DFT results

PdAu (space group R-3m), neutral Pd-on-Au antisite, 32-atom cell; r²SCAN (remark: doubtful); density of states within about 0.4 eV of the Fermi level: 0.663 states/eV per atom
Hf4N6TiZr (space group Cm); r²SCAN; density of states within about 0.4 eV of the Fermi level: 0.338 states/eV per atom
ordered Sn0.5Ge0.25Si0.25(010) slab (space group Cm), 11.0 Å thick; r2SCAN+rVV10 (remark: doubtful: it includes the strain energy of another functional's geometry); surface energy: 0.71 J/m²
ordered W0.5Mo0.5Si2 (space group Cmmm); SevenNet-l3i5 (machine-learned potential); lowest optical phonon at the zone centre (negative if imaginary): 96.87 cm⁻¹
ordered Sn0.25Ge0.75(11-20) slab (space group R3m), slab thickness 8.5 Å, H-passivated; DFT-LDA; ionization energy: 4.54 eV
Al3EuGa (space group I4mm); PET-OMat-S (machine-learned potential); bulk modulus: 61 GPa
NiRu(10-10) slab (space group R-3m), 4.5 Å thick; GGA-PBE; density of states within about 0.2 eV of the Fermi level: 2.029 states/eV per atom
ordered InSb0.5P0.5 (space group P-4m2); B3PW91 (remark: doubtful: the run may have ended in a false, metastable or unconverged electronic or spin state); theoretical band gap: 0.00 eV
HfTiTe4, neutral Ti vacancy in a sheet, 36-atom cell; HSE; theoretical gap between filled and empty levels: 0.000 eV
aluminum nitride, neutral native nitrogen interstitial, 36-atom simulation cell; GGA-PBE; theoretical widest gap near the Fermi level: 1.963 eV; theoretical gap between filled and empty levels: 0.261 eV; vs lab value: undoped AlN (wurtzite, P63mc): band gap = 6.23 eV
TaMoCN (space group P3m1), (11-20) surface, 4.4 Å film; r²SCAN; density of states within about 0.2 eV of the Fermi level: 0.361 states/eV per atom
iron trigallide(001) slab (space group P42/mnm), 6.6 Å thick; AM05 (remark: doubtful); work function: 4.17 eV